Calculated properties

Compound, Space group, System, Method, Remark, Result
"aqueous conversion of [Sb(C3H2O4)(OH)2(H2O)]⁻ (seesaw, singlet, ligand bound by 1 carboxyl O) to [Sb(C3H2O4)(OH)2]⁻ (seesaw, singlet, ligand bound by 2 carboxyl O)", -, "balanced by liquid water; ligand, in any protonation state: malonate", PBE0-D3(BJ)/SMD//B3LYP-D4 with no outer waters, not checked against measurements, standard Gibbs energy change at 25 °C -11.0 kJ/mol
Ta(CO)4 adsorbed on the Al-terminated Al3Ta(110) surface, -, -, RPBE//rev-vdW-DF2, the same calculation in rev-vdW-DF2 missed its lab check, "formation energy (against Ta(s), CH4(g), H2O(g) and H2(g)) 7.51 eV"
dissociation of an isolated TaH2Cl2 molecule into TaH2Cl and Cl⁻ upon capture of a free electron, -, -, CCSD(T)//ωB97X-D3(BJ), not checked against measurements, thermochemical threshold energy at 0 K 1.49 eV
the aqueous cleavage of the Si-N bond of Si(NH2)3-NHSiH3 (a cluster model of silicon nitride) by water (helped by H2PO4⁻), -, "3 further explicit waters, etchant at 1 mol/L, associative path", r2SCAN-D4/SMD//B3LYP-D4, this method missed its lab check, "Gibbs energy of the third intermediate relative to the separated reactants (adduct, 25 °C) -24.6 kJ/mol; Gibbs energy of the fourth transition state relative to the separated reactants (Si-N breaks, 25 °C) -12.3 kJ/mol; Gibbs energy of the product complex relative to the separated reactants (25 °C) -31.0 kJ/mol"
CdTe, "F-43m, No. 216", "extrinsic (extra-plane) stacking fault on (111), repeated every 49 Å", r2SCAN, not checked against measurements; a shift away from the gap comes only from the repetition, calculated band gap narrowing -0.005 eV; valence band edge relative to the perfect crystal's 0.004 eV; conduction band edge relative to the perfect crystal's 0.008 eV
Sb_4 on clean Ti-terminated TiN(111), -, lowest flat-lying form, PBEsol, includes a change of the slab's own moment; the slab's magnetism may be an artefact, shortest Sb-Sb distance within the cluster 3.39 Å; shortest distance to a surface Ti atom 2.78 Å; net Bader charge on the cluster -3.00 e; net Hirshfeld spin moment on the cluster 0.0 μB; adhesion energy against the free cluster frozen in this shape (positive if bound) 17.06 eV
"ZnO (wurtzite), Mg content 8.33% of cation sites", -, "stress-free, one quasi-random Zn44Mg4O48 cell, lowest unconstrained path found for polarization reversal in 48 formula units", r2SCAN+rVV10, -, volume per cation site (at the transition state) 23.91 Å³; c/a ratio (at the transition state) 1.605; calculated band gap (at the transition state) 1.41 eV
a-In–Ga–Zn–O with cation ratio In:Ga:Zn = 3:1:2, -, "O atom (bonded to 2 In and 1 Zn at 1.94 to 2.20 Å), defect-free, quenched sample 3", r2SCAN with semicore states, such values missed their lab check; a learned potential made the glass, quadrupole coupling C_Q of ¹⁷O 3.38 MHz
Mo2N, "I4_1/amd, No. 141", Cu on the Mo site, RPBE on r2SCAN geometries, "not checked against measurements; the host's order may not be its lowest; the perfect host can distort, which makes this less sure; the ideal crystal is unstable in this method; may not be converged with the cell's size", solution energy (against bulk Cu and bulk Mo) 0.46 eV
the reaction Co(PF2)* → Co* + PF2* on Al/Co-terminated CoAl(110), -, -, rev-vdW-DF2, -, Co-F distance in the transition state (breaking bond) 2.87 Å; magnitude of the transition state's imaginary frequency (rigid slab) 58 cm-1; net Bader charge on the adsorbate in the transition state -0.81 e; zero-point correction to the forward barrier 0.00 eV
bare Cu(111), -, "surface Cu atom (bonded to 9 Cu, and to C of the adsorbate; 0.1 Å above the adsorbate-free surface's top heavy atom; one of 3 alike) beside intact adsorbed CF, coverage 1.14 per nm²", PBEsol ΔSCF on r2SCAN+rVV10 geometries, "its lab check passed, but had no case like this", "core-level Cu 2p3/2 binding energy (from the Fermi level, calibrated to one measured line) 933.01 eV; core-level Cu 2p3/2 binding-energy shift (relative to the substrate's own line) 0.20 eV"
"the aqueous conversion of [As(C6H4O2)(OH)4]⁻ (octahedral, singlet, ligand bound by 2 phenolic O) to [AsO2(C6H4O2)]⁻ (tetrahedral, singlet, ligand bound by 2 phenolic O)", -, "balanced by liquid water; ligand, in any protonation state: catecholate", r2SCAN-D4/SMD//B3LYP-D4 with no outer waters, not checked against measurements, standard Gibbs energy change at 25 °C 22.4 kJ/mol
gas-phase dissociative ionization e⁻ + Hf(NEt2)4 → Hf(NEt2)3 + NEt2⁺ (rearranged) + 2 e⁻, -, -, ωB97M-V//ωB97X-D3(BJ), not checked against measurements, thermochemical threshold energy at 0 K 9.27 eV
gaseous Mo(acac), -, name: (acetylacetonato)molybdenum, ωB97M-V//ωB97X-D3(BJ), not checked against measurements; a ground state's spin is unsure; spin-contaminated, vertical electron affinity 0.35 eV; adiabatic electron affinity 0.71 eV; anion vertical detachment energy 0.93 eV
the gas-phase dissociative ionization e⁻ + AlH(NMe2)2 → Al(NMe2)2 + H⁺ + 2 e⁻, -, -, B2GP-PLYP-D3(BJ)//ωB97X-D3(BJ), not checked against measurements, thermochemical threshold energy at 0 K 17.21 eV
non-crystalline Ta2O5 with 4.7 surface OH groups per square nanometer, -, "tetrakis(dimethylamido)hafnium adsorbed on a full inhibitor layer of acetylacetone (enol) (bound by Hacac + OH* → C5H7O2* + H2O; 3.1 per nm²), 1.27 nm² cell", r2SCAN+rVV10, not checked against measurements; one patch of a glass that a learned potential made; the slab has a lower form, molecular adsorption energy (negative if bound) -0.85 eV
a-InGaZnO4 model prepared by cooling at 270 K/ps, -, O atom (of those within 4 Å) whose 1s level changes most at an O vacancy (charge 0), LAK with a full core hole on r2SCAN geometries, such values missed their lab check; a learned potential made the glass; some sites aren't minima in HSE06; some sites include a lasting rearrangement of the glass, "onset of the O K-edge absorption (where the cross-section reaches 0.25 Mb, with 1 eV broadening, calibrated to ZnO's measured peak, mean over 16 sites) 531.62 eV; onset of the O K-edge absorption (where the cross-section reaches 0.25 Mb, with 1 eV broadening, calibrated to ZnO's measured peak, lowest of 16 sites) 530.87 eV; onset of the O K-edge absorption (where the cross-section reaches 0.25 Mb, with 1 eV broadening, calibrated to ZnO's measured peak, highest of 16 sites) 532.34 eV; scatter (1σ) of the onset of the O K-edge absorption (over 16 sites) 0.47 eV; centroid of the O K-edge absorption (over 528 to 548 eV, with 1 eV broadening, calibrated to ZnO's measured peak, mean over 16 sites) 538.49 eV; centroid of the O K-edge absorption (over 528 to 548 eV, with 1 eV broadening, calibrated to ZnO's measured peak, lowest of 16 sites) 538.13 eV"
Mo(CH2CHCH2)(CO)2 adsorbed on Mo(110), -, -, rev-vdW-DF2, -, net Bader charge on the adsorbate -2.50 e; work function change on adsorption (one adsorbate per 1.12 nm²) -0.43 eV; highest harmonic wavenumber of the adsorbate 3063 cm-1
fully strained (unrelaxed in-plane) epitaxial Ti layer on Pt(110), -, -, RPBE, the same calculation in r2SCAN+rVV10 missed its lab check on wetting, "energy per atom to add monolayer 1 from the unstrained bulk metal (negative if it wets) -1.75 eV; energy per atom to add monolayer 2 from the unstrained bulk metal 0.47 eV; change in surface energy from the first monolayer, against the bulk metal -2.48 J/m²; binding energy per atom of the first monolayer against free atoms (positive if bound) 6.56 eV"
Cu at the (11-24)[1-100] symmetric tilt grain boundary in hcp Ru, -, 1.55 solute atoms per nm², RPBE, the same calculation in r2SCAN missed its lab check, segregation energy from its most stable site in bulk Ru (negative if bound) (most stable site) -0.60 eV
amorphous In-Ga-Zn oxide (In:Ga:Zn = 2:1:3), -, "O atom (bonded to 1 In, 1 Ga and 1 Zn; 2.49 Å from the defect) at interstitial H (charge -1; as H on metal; nearest metals Ga at 1.7 Å, Zn at 2.0 Å, Zn at 2.4 Å, Zn at 2.8 Å and Zn at 3.2 Å)", HSE06 on r2SCAN geometries, such values missed their lab check; a learned potential made the glass; usually not the lowest form at this charge, quadrupole coupling C_Q of ¹⁷O 5.83 MHz
the reaction CH3NH* → CH3N* + H* on Si/Ti-terminated C54-TiSi2(131) (axes a < b < c), -, -, optB88-vdW//rev-vdW-DF2, not checked against measurements, reaction energy (each species adsorbed separately) -0.42 eV
the Σ3 (110)/(114)[1-10] asymmetric tilt grain boundary in rock-salt ZrN, -, -, PBEsol, not checked against measurements; the cut leaves faces that lie above the crystal's plain ones, work of separation 4.30 J/m²
"HfCp2Cl2 adsorbed on Si(100)-(2×1), with one H on each dimer atom", -, "coverage 0.85 per nm², intact", RPBE-D3//r2SCAN+rVV10, not checked against measurements, adsorption energy (negative if bound) -0.54 eV
anatase-phase TiO2 with 4 Y substituted for Ti and 2 O atoms removed in a cell of 8 formula units, -, "lowest arrangement found, stress-free, space group C2/c, the ideal anatase cell's axes a ≤ b, single domain at 0 K and fixed strain", r2SCAN+rVV10 with PBEsol's Born charges and ε∞, this method missed its lab check; the anatase cell is probably only metastable; the anatase cell is partly reconstructed, mean static permittivity 13.1; static permittivity along a 11.0; static permittivity along b 15.7; static permittivity along c 12.6
non-crystalline HfO2 with 6.7 surface OH groups per square nanometer, -, "(cyclopentadienyl)tris(dimethylamido)hafnium adsorbed on a full inhibitor layer of HCOOH (bound by HCOOH + OH* → CHO2* + H2O; 6.7 per nm²), 1.19 nm² cell, gas at 10 Pa", transition-state theory on r2SCAN+rVV10, not checked against measurements; one patch of a glass that a learned potential made; with estimated vibrations, "log10 of the equilibrium fractional coverage by the intact molecule, ignoring reactions (250 °C) -6.0"
"(NH2 + H)/AlN(10-10) at full coverage (one NH2 atop each surface Al, one H atop each surface N)", -, "band of the antisymmetric N-H stretch of weakly hydrogen-bonded NH2 bonded to Al (3 modes per cell) at the reacting site before the step N-H* + Hf(NEtMe)4 → N-Hf(NEtMe)3* + HNEtMe, 0.9 nm² cell", r2SCAN+rVV10, -, mean length of the stretching bonds 1.013 Å; Cartesian force constant between the bond's two atoms (along the bond) 41.3 eV/Å²
"wurtzite ZnO with Mg on 50% of the cation sites, with the dopants filling adjacent basal planes in turn", -, "stress-free, Zn24Mg24O48 cell", r2SCAN, not checked against measurements, longitudinal sound speed along c at open circuit 7.09 km/s
"I adsorbed on clean Pt(111), coverage 11.2 nm⁻²", -, "removal of one surface atom as PtI4(g), 0.80 nm² cell", rev-vdW-DF2//r2SCAN+rVV10, "not checked against measurements; a rebuilt layer, which a real surface needn't reach; an upper bound", "removal energy (at the easiest site found, with any ligands taken from the surface) 2.40 eV"
2H-WSe2, "P6_3/mmc, No. 194", Sr on the W site, DD-RSH-CAM, not converged with the cell's size, zero phonon line (hole capture at charge -2) 1.06 eV; relaxation energy (hole capture at charge -2) 0.02 eV; emission peak if radiative (hole capture at charge -2) 1.03 eV; emission width at 300 K (hole capture at charge -2) 0.08 eV
Si3N4/Al0.25Ga0.75N structure with polar interfaces, -, N atom (bonded to 3 Si at 1.61 to 1.72 Å; 3.4 Å from the defect's centre; 5.6 Å into the amorphous Si3N4 from the interface at the N face (000-1) of Al0.25Ga0.75N) at an N vacancy (charge -1; 3.4 Å into the amorphous Si3N4 from the interface at the metal face (0001) of Al0.25Ga0.75N) in a stack, PBEsol ΔSCF on HSE06 geometries, atoms' shifts narrowly missed their lab check; one small model of the interface; includes this model's interface dipole, core-level N 1s binding-energy shift (relative to the mean line inside the Al0.25Ga0.75N without the defect) -0.44 eV; initial-state part of the N 1s shift (relative to the mean line inside the Al0.25Ga0.75N without the defect) -1.39 eV; final-state (screening) part of the N 1s shift (relative to the mean line inside the Al0.25Ga0.75N without the defect) 0.95 eV
In-Ga-O in the amorphous phase (In:Ga at. ratio 1:2), -, "Ga atom (bonded to 4 O; 3.30 Å from the defect) at an O vacancy holding one H (charge +1; as H on metal; the missing O was bonded to 4 Ga; nearest metals Ga at 1.8 Å, Ga at 2.0 Å, Ga at 2.2 Å, Ga at 2.2 Å and Ga at 3.3 Å)", HSE06 on r2SCAN geometries, such values missed their lab check; a learned potential made the glass, quadrupole coupling C_Q of ⁷¹Ga -20.9 MHz